Al2 Ni1 O4 (space group I4<sub>1</sub>/amd, tetragonal), chlorine-on-oxygen substitution (Cl<sub>O</sub>), 1 out of 16 by DFT (r2SCAN) => DOS near E<sub>F</sub> (about ±0.4 eV) 0.048 states/eV per atom, spin polarization near the Fermi level -99.69 %, net magnetic moment of the simulation cell (spin only) 7 μB, maximum atom-resolved spin moment 1.677 μB
AlB3PAs3 (space group Pm), neutral As vacancy (site 2 of 3), 32-atom cell by hybrid DFT (HSE06) => DOS near E<sub>F</sub> (about ±0.4 eV) 0.102 states/eV per atom
ordered Ge<sub>0.0625</sub>Si<sub>0.9375</sub> (space group R3, rhombohedral), neutral silicon vacancy (V<sub>Si</sub>) (site 1 of 7), 32-atom supercell by hybrid DFT (HSE06) => DOS near E<sub>F</sub> (about ±0.4 eV) 0.142 states/eV per atom
Sc3 Y1 Zn8 (space group P3m1, trigonal), neutral zinc vacancy (V<sub>Zn</sub>) (site 2 of 4), 36-atom supercell by TASK => DOS near E<sub>F</sub> (about ±0.4 eV) 0.584 states/eV per atom